We ran DFT (PBEsol) on Rh2FeCr in #47 (remark: doubtful) and found that its lattice parameter a is 2.641 Å, its unit-cell edge length b is 3.590 Å, its length of lattice vector c is 5.311 Å, its crystallographic density Dx is 10.34 g/cm^3 and its mean NN distance is 2.592 Å.